We ran r2SCAN+rVV10 on a polar o-phase (Pca21) ZrO<sub>2</sub> (101) film with 8 layers of metal ions and vacuum on both sides (bulk polarization along c, 1×2 supercell, F⁻ bound to the positive termination and F in place of O on the negative one, 3 of each per 74 Å² cell) (remark: not checked against measurements; the k-mesh can miss a band edge) and found that its ionisation potential at the positive polar surface is 7.46 eV, its ionization energy (IE) at the face with negative polarization charge is 6.28 eV, its electron affinity E<sub>vac</sub> − E<sub>C</sub> on the side with positive bound polarization charge is 4.02 eV, its χ (P⁻ surface) is 2.84 eV and its calculated energy gap (counting any surface states) is 3.44 eV.

We ran one-shot HSE06 on r2SCAN+rVV10 orbitals and geometries on a freestanding Hf<sub>0.5</sub>Zr<sub>0.5</sub>O<sub>2</sub> membrane with (010) faces and 4 cation layers, derived from the antipolar orthorhombic Pbca polymorph (Miller indices referred to a 10.0 × 5.2 × 5.1 Å cell, alternating Hf and Zr planes, clean surface) (remark: this method missed its lab check; the k-mesh can miss a band edge) and found that its IP (bulk VBM, average of both sides) is 9.77 eV.

When a free-standing (111) film of 5 cation layers cut from polar orthorhombic (Pca21) HfO2 (polar axis c, with 1 × (Cl⁻ added on the positive face and H⁺ added on the negative face) per 45 Å² cell) is calculated with one-shot HSE06 on r2SCAN+rVV10 orbitals and geometries (remark: not checked against measurements; sensitive to the arrangement of H; the k-mesh can miss a band edge), the ionisation potential at the positive polar surface is 8.00 eV, the ionization energy (IE) at the face with negative polarization charge is 6.58 eV, the electron affinity E<sub>vac</sub> − E<sub>C</sub> on the side with positive bound polarization charge is 2.58 eV, the χ (P⁻ surface) is 1.17 eV and the calculated energy gap (counting any surface states) is 5.41 eV.

We ran r2SCAN+rVV10 on a free-standing (100)-cut slab of Pbca TiO<sub>2</sub> (brookite) containing 6 layers of metal atoms (3 adsorbed HF per face per 28 Å² surface unit cell, indices based on a 9.2 × 5.4 × 5.1 Å unit cell) (remark: the same calculation in HSE06 missed its lab check; some molecules are loosely bound and turn easily; sensitive to the arrangement of H; the k-mesh can miss a band edge) and found that its IP (bulk VBM, average of both sides) is 7.97 eV.